First-principles data

1. [Pd(C2H4NO2)(OH)(H2O)] species in an aqueous medium, square planar, singlet, ligand bound by 1 amine N and 1 carboxyl O; ligand, in any protonation state: glycinate: ωB97M-V/SMD//B3LYP-D4 with no outer waters Pd–ligand Wiberg bond order (amine N donor) 0.44, Pd–O(carboxyl) Wiberg bond index 0.31, Wiberg bond index (WBI) between Pd and the hydroxo ligand 0.48, Pd–OH₂ bond order (Wiberg) 0.23